With DFT-PBEsol, we obtain for ZrV3B4 (Pmm2) a θ_D from elastic constants of 865.9 K.

With PBEsol+SOC, we obtain for CaPtSiGe2 (I4mm, No. 107) ((110)-plane biaxial strain: +1.2%) an electronic density of states near the Fermi level (within about 0.2 eV) of 0.313 states/eV per atom.